According to MACE-MPA-0 (machine-learned potential), Ni9Fe2Mn in P4/mmm, no. 123 (biaxial ε∥ = +1.5%, (001) plane) has an energy relative to the unstrained cell of 4.099 meV/atom and a mean in-plane stress, positive in tension of 3.728 GPa.
At the PBE+D4 level, ε-InSe in P-6m2 (+3% biaxial strain in the (0001) plane) shows an energy relative to the unstrained cell of 10.88 meV/atom and a mean in-plane stress, positive in tension of 1.894 GPa.